First-principles data

TiSi2O5 (P1) / r²SCAN+U / V/N 13.8 Å³ per atom
GeHfOs₂ (Fm-3m, No. 225) / r²SCAN+rVV10 / formation enthalpy -0.33 eV/atom
C₃Ta₂W (P-3m1, No. 164) / DFT-r2SCAN / total magnetic moment per atom 0.00 μB/atom
Sb₄Sr₅V (P-1, No. 2) / DFT-r2SCAN / maximum local magnetic moment 1.72 μ_B / magnetisation μ_0M 0.01 T / unsigned degree of spin polarisation at E_F 3 % / energy advantage of parallel spin alignment over the best alternative arrangement -102 meV per magnetic atom
MnFe2Pd (P4/mmm) / DFT-r2SCAN / V/N 13.4 Å³ per atom
La₃RuSn (Pnma, No. 62) / DFT-r2SCAN / shear modulus μ 18 GPa / modulus of elasticity in tension 49 GPa
Li₂NNi (P6/mmm, No. 191) / DFT-r2SCAN / V/N 10.7 Å³ per atom
dihafnium silicide(1 0 3) surface (I4/mcm, No. 140) / DFT-r2SCAN / work function Φ 3.78 eV